When wurtzite AlN with Mg on 16.7% of the cation sites and Ta on 8.33% of the cation sites (stress-free, one quasi-random Al36Mg8Ta4N48 cell) is calculated with HSE06, the static permittivity perpendicular to c (at fixed strain) is 8.43 and the static permittivity along c (at fixed strain) is 10.32.
When wurtzite AlN:Ge with 18.8% cation-site substitution and 6.25% of cation sites vacant for charge compensation (0 GPa, Al36Ge9N48 quasirandom supercell, single configuration) is calculated with PBEsol, the static permittivity perpendicular to c (at fixed strain) is 8.77 and the static permittivity along c (at fixed strain) is 10.95.